Computed values

## PtAu, (110) film, t_film ≈ 12 Å, surface ∥ parent {100}_cubic, outermost Au → Hg
PBE results
work function: 5.0 eV

## NbWMo, (010) film, thickness ≈ 9 Å, indices referred to the ordered cell, Co substituted for the outermost Mo
revPBE results
work function: 3.8 eV

## PdNiSi₂(010) surface (Pmc2₁, no. 26), t_film = 5.8 Å
r2SCAN results
work function: 4.3 eV

## LaNiZn (P-62m), (10-10) surface, 18.5 Å film
r2SCAN+rVV10 results
work function: 2.8 eV

## B19 TiPt(100) surface (Pmma, no. 51), t_film = 6.9 Å
PBE results
work function: 4.1 eV

## AlCo (P-6m2), (11-20) surface, 6.8 Å film
PBE results
work function: 4.0 eV

## SrCa₅(100) surface (C2/m, no. 12), t_film = 9.7 Å
PBEsol results
work function: 1.6 eV

## niobium disulfide (P6₃/mmc, no. 194), sheet, 4-layer
WC results
work function: 6.2 eV

## ordered Hf₀.₂₅Ti₀.₇₅(0001) surface (P6₃/mmc, no. 194), t_film = 9.3 Å
LDA results
work function: 4.5 eV

## PtNiSi2 (Pmn21), (100) surface, 7.0 Å film
LDA results
work function: 5.0 eV

## CaF2-type cobalt disilicide(111) surface, t_film = 15.5 Å
LDA results
work function: 5.3 eV
measured: CoSi2 (Fm-3m): work function 4.4 eV (approximate mid-value of reported values)

## HfWO4 (P4/mmm), (101) surface, 5.7 Å film
LDA results
work function: 4.1 eV